crystal; symmetry; method; result
Ta2RhIrSn2; No. 122; HSE06; calculated smallest direct band-gap energy E_g,dir 1.67 eV
Ta2FeB2; No. 127; PBE; net spin moment 0.00 μB per atom
Zn2FeO3; No. 36; r2SCAN+U; mean atomic volume 12.1 Å³ per atom
orthorhombic Ca3AsN; -; r2SCANh; calculated energy band gap 1.79 eV